According to rVV10, C20H16Br4InS8Se8 [P-1] (at 2 GPa) has a volume of 14.5 Å3/atom.

At the SevenNet-0 (machine-learned potential) level, NiPd3Au3Al [C2] shows a volume of 15.7 Å3/atom.